Within r²SCAN, WTi2B2 (P4/mbm) is found to have a formation energy of -0.69 eV/atom.
Within r²SCAN, CuBaTe2 (P4/nmm) ((001) in-plane biaxial strain of +0.5%) is found to have a volume of 31.3 Å³/atom.
Within optB88-vdW, TiHf4S5Se5 (P3m1) ((0001) in-plane biaxial strain of -1%) (remark: doubtful: the gap is so narrow that the bands may be crossed or inverted) is found to have a calculated smallest direct gap of 0.138 eV.
Within optB88-vdW, SnCuAu2 (Fm-3m) (at 4 GPa) is found to have a volume of 17.8 Å³/atom.
Within HSE12s+SOC, Au3Sr4Sb (I4/mmm) ((001) in-plane biaxial strain of -2%) is found to have a density of states within about 0.2 eV of the Fermi level of 0.433 states/eV per atom, an energy relative to the unstrained cell of 6.258 meV/atom and a mean in-plane stress, positive in tension of -1.707 GPa.
Within HSE, Rb2TeSeS4 (P1) (-2.4% [001] uniaxial strain) is found to have a calculated smallest direct gap of 2.108 eV, a hole mass (harmonic mean over directions) of 1.532 m_e, an energy relative to the unstrained cell of 0.664 meV/atom and a uniaxial stress, positive in tension of -0.293 GPa.
Within GGA-PBEsol, Sn2TeO5 (P-42_1c) is found to have an electron effective mass of 2.39 m_e.
Cu4CoNb (F-43m) (in the unit cell of NbIrCu4) was studied in GGA-PBEsol, where its magnetic moment equals 0.02 μB/atom.
C27H22N2O (P-1) (at 2 GPa) was studied in DFT-LDA, where its hole mass (harmonic mean over directions) equals 2.105 m_e.
Within SCAN+rVV10, PtSnTiS6 (P-31c) (in the unit cell of HfSnPtS6) is found to have a calculated band gap of 0.78 eV.
Within rMS-RPBEl, AgPdNb (I4mm) (in the unit cell of ZrPdAg) (remark: doubtful: the average over energy may be far from the value at the Fermi level itself, and can even change the other way) is found to have a density of states within about 0.2 eV of the Fermi level of 0.624 states/eV per atom.
Within rVV10, MnGeSe4 (C2/m) (nonmagnetic calculation) is found to have a density of states within about 0.4 eV of the Fermi level of 1.020 states/eV per atom and an energy relative to the ferromagnetic start of 759.2 meV per Mn atom.
Within GGA-PBEsol, V2TiBaO8 (P-3m1) is found to have a formation energy of -2.83 eV/atom.
Within r²SCAN, AlIrNbLi (P4_222) is found to have a volume of 14.8 Å³/atom.
PdRuHf2P2 (I-42d) was studied in PET-MAD-S 1.6 (machine-learned potential), where its formation energy equals -0.83 eV/atom.
Within PET-MAD-S 1.6 (machine-learned potential), TiRh3B (Pm-3m) is found to have a formation energy of -0.60 eV/atom.